Calculated properties

compound; system; functional; ground-state Bader charge of Zn [e]; Bader charge difference Δq of Zn (defective minus pristine crystal) [e]
wurtzite ZnO; (F_O–N_O) defect complex, charge 0, atom: Zn with 1 N at 1.88 Å, 2 O at 1.96 Å and 1 F at 2.32 Å, 1.9 Å from the defect; DFT-r2SCAN; 1.18; -0.09